{"compound": "orthorhombic PtW", "space_group": "Pmma", "system": "keeping the VPt lattice", "method": "DFT (PBEsol)", "remark": "doubtful: the average over energy may be far from the value at the Fermi level itself, and can even change the other way", "density of states within about 0.2 eV of the Fermi level [states/eV per atom]": 0.593}
{"compound": "RbKBr2F2", "space_group": "Cmcm", "method": "DFT (PBEsol)", "static permittivity": 9.1}
{"compound": "In5As3Sb2", "space_group": "Imm2", "method": "DFT (PBEsol)", "remark": "without LO-TO splitting", "top optical phonon [cm-1]": 216}
{"compound": "MnPt5", "space_group": "Cmmm", "system": "-1% biaxial strain in the (010) plane", "method": "DFT (r2SCAN)", "density of states within about 0.2 eV of the Fermi level [states/eV per atom]": 0.753, "spin polarisation near the Fermi level [%]": 21.13, "largest spin moment on one atom [μB]": 4.156, "energy relative to the unstrained cell [meV/atom]": 2.903, "mean in-plane stress, positive in tension [GPa]": -3.201}
{"compound": "hexagonal B2Cd", "space_group": "P6/mmm", "method": "DFT (PBEsol)", "calculated band gap [eV]": 0.00}
{"compound": "ScSb3Se4S2", "space_group": "Pm", "method": "r²SCAN+D3(BJ)-ATM", "calculated band gap [eV]": 0.90}
{"compound": "cubic HfK2O6W", "space_group": "Fm-3m", "method": "LAK", "remark": "doubtful", "mean electron mass [m_e]": 0.53}
{"compound": "tetragonal AgGa6Zn", "space_group": "P4/mmm", "method": "r²SCAN+D3(BJ)", "remark": "doubtful: it includes the strain energy of another functional's geometry", "energy of formation [eV/atom]": 0.13}